According to PBEsol on rescaled r2SCAN geometries, a free-standing [010] nanowire (d = 0.47 nm) of iridium monosilicide (IrSi) (space group Pnma) (modeled as a periodic Ir₂Si₂ cell of 4 atoms) (remark: this method missed its lab check on elements' work functions) has a work function of 4.20 eV.
According to rev-vdW-DF2, an adlayer of SiF on Rh(111) (1.01 nm² cell) (remark: the surface itself rearranges; at best metastable in rev-vdW-DF2) has a work function for an areal density of 15.9 adsorbates per nm² of 6.56 eV and a mean atoms-in-molecules (Bader) net charge per adsorbate at 15.9 per square nanometre of 0.57 e.